We ran r2SCAN+rVV10 on monoclinic VNiGe(010) surface [P2$_{1}$/m] (film thickness 6.1 Å) and found that its specific surface energy is 2.40 J/m².
We ran DFT-r2SCAN on orthorhombic Ba$_{3}$LaO$_{4}$ [Pmn2$_{1}$] and found that its enthalpy of formation is -2.84 eV per atom.
We ran DFT-HSE06 on P-site Bi in orthorhombic Mg$_{2}$PN$_{3}$ [Cmc2$_{1}$] (on 1 of 8 sublattice sites) (remark: doubtful: it includes the strain energy of another functional's geometry) and found that its substitution energy is 7.47 eV.
We ran DFT-HSE06 on Cl-site Br in tetragonal Ba$_{3}$Tb$_{2}$O$_{5}$Cl$_{2}$ [I4/mmm] (on 1 of 4 sublattice sites) and found that its theoretical occupied-unoccupied gap is 3.740 eV, its total spin magnetic moment of the cell is 24 Bohr magnetons and its highest spin magnetic moment among all atomic sites is 5.877 Bohr magnetons.
We ran LDA+U on tetragonal Sc$_{2}$VAsO$_{8}$ [I$\bar{4}$m2] and found that its reciprocal of the direction-averaged inverse hole effective mass is 3.442 mₑ.
We ran DFT-r2SCAN on a neutral Pd vacancy (site 3 of 3) in monoclinic Pd$_{2}$Au$_{3}$Cu [C2/m] (36-atom simulation cell) and found that its average outward relaxation of the first-neighbor shell around the defect is -0.038 Å and its largest host-atom relaxation distance is 0.069 Å.
We ran rVV10 on Ga-site In (3-fold site) in monoclinic GaB$_{3}$N$_{2}$P$_{2}$ [Cm] (on 1 of 4 sublattice sites) and found that its density of electronic states g(E) within roughly 0.4 eV on either side of the Fermi level is 0.112 states/eV per atom.
We ran DFT-HSE06 on Li-site Pd (site 2 of 3) in rhombohedral Li$_{5}$HF$_{4}$ [R$\bar{3}$m] (on 1 of 20 sublattice sites) and found that its theoretical largest eigenvalue gap in the neighborhood of the Fermi level is 3.774 eV and its theoretical occupied-unoccupied gap is 0.000 eV.
We ran SevenNet-0 (machine-learned potential) on a neutral In vacancy (site 3 of 4) in monoclinic In$_{2}$AlN$_{3}$ [Cm] (36-atom supercell, elemental reference states) and found that its energy of formation is 5.39 eV.
When trigonal BaIrSbO$_{6}$(11$\bar{2}$0) surface [P312] (film thickness 10.6 Å) is calculated with DFT-HSE06, the ionization potential is 6.23 eV.
When a (001) film of LaPtGa2 (about 9 Å thick (on the ordered crystal's own axes)) is calculated with HISS, the density of electronic states g(E) within roughly 0.2 eV on either side of the Fermi level is 0.745 states/eV per atom.
When monoclinic Ir$_{2}$CoGe$_{4}$ [C2/m] is calculated with r2SCAN+rVV10, the density of electronic states g(E) within roughly 0.2 eV on either side of the Fermi level is 0.428 states/eV per atom.
We ran DFT-PBEsol on V substituting for Ti in Ti6Rh7Al16 [Fm-3m] (1 in 6) and found that its density of electronic states g(E) within roughly 0.4 eV on either side of the Fermi level is 0.485 states/eV per atom.
We ran LAK on I substituting for Se (site 2 of 5) in Cd3Zn3Se5Te [P3m1] (1 in 15) and found that its theoretical largest eigenvalue gap in the neighborhood of the Fermi level is 1.156 eV and its theoretical occupied-unoccupied gap is 0.000 eV.
We ran DFT-HSE06 on tetragonal YCo$_{4}$Sn$_{2}$Ge$_{4}$(001) surface [I$\bar{4}$2m] (film thickness 4.2 Å) and found that its theoretical electronic band gap is 0.00 eV.
When rhombohedral Ag$_{5}$Cu$_{2}$ [R$\bar{3}$m] is calculated with BEEF-vdW (remark: doubtful: it includes the strain energy of another functional's geometry), the enthalpy of formation is 0.09 eV per atom.
We ran DFT-r2SCAN on Te-site Se in stannite Cu$_{2}$ZnSiTe$_{4}$ [I$\bar{4}$2m] (on 1 of 16 sublattice sites) and found that its a-axis length is 5.956 Å, its lattice parameter c is 11.83 Å, its ⟨d$_{NN}$⟩ (dopant site, 4-fold coordination) is 2.444 Å and its relative change in mean atomic volume is -1.331 %.
We ran HSEsol on the (0001) surface of Mg4Cu2Zn [R-3m] (7.0 Å film) and found that its theoretical electronic band gap is 0.00 eV.
When Ni substituting for Fe in FeRh3Al2 [P4/mmm] (1 in 4) is calculated with DFT-r2SCAN, the density of electronic states g(E) within roughly 0.4 eV on either side of the Fermi level is 0.361 states/eV per atom, the spin polarization around the Fermi energy is -44.17 %, the total spin magnetic moment of the cell is 14.84 Bohr magnetons and the highest spin magnetic moment among all atomic sites is 3.495 Bohr magnetons.
We ran mBEEF on tetragonal Cs$_{2}$AgAuCl$_{2}$Br$_{4}$(100) surface [I4/mmm] (film thickness 15.1 Å) (remark: doubtful: it includes the strain energy of another functional's geometry) and found that its specific surface energy is 0.13 J/m².
We ran DFT-r2SCAN on Te-site Br (next to 2 Hg and 2 Zn) in orthorhombic ordered Hg$_{0.25}$Zn$_{0.75}$Te [Pmm2] (on 1 of 16 sublattice sites) and found that its a-axis length is 4.370 Å, its b is 8.808 Å, its lattice parameter c is 6.318 Å, its ⟨d$_{NN}$⟩ (dopant site, 4-fold coordination) is 2.934 Å and its relative change in mean atomic volume is 0.906 %.
When a neutral C interstitial in MnAgZn [P4/nmm] (24-atom cell, from the pure elements) is calculated with DFT (LDA) (remark: doubtful: it includes the strain energy of another functional's geometry), the energy of formation is 2.54 eV.
When vanadium-site Ag in monoclinic CaV$_{2}$O$_{5}$ [P2$_{1}$/m] (on 1 of 8 sublattice sites) is calculated with DFT-HSE06, the theoretical largest eigenvalue gap in the neighborhood of the Fermi level is 1.302 eV, the theoretical occupied-unoccupied gap is 1.302 eV, the total spin magnetic moment of the cell is 2 Bohr magnetons and the highest spin magnetic moment among all atomic sites is 0.770 Bohr magnetons.
When Fe-site Au (site 2 of 2) in hexagonal MnFe$_{6}$Ga [P$\bar{6}$m2] (on 1 of 18 sublattice sites) is calculated with DFT-PBEsol (remark: doubtful), the density of electronic states g(E) within roughly 0.4 eV on either side of the Fermi level is 1.008 states/eV per atom, the spin polarization around the Fermi energy is -3.75 %, the total spin magnetic moment of the cell is 19.84 Bohr magnetons and the highest spin magnetic moment among all atomic sites is 2.737 Bohr magnetons.